[r2SCAN+D4] ordered Ga0.25Al0.75P0.75As0.25 in P3m1, (11-20)-oriented surface, 9.7 Å thick film: ionization energy = 5.83 eV
[PBEsol+D3(BJ)] TeO2 in Fdd2, (010) surface, 7.9 Å film: ionization energy = 5.66 eV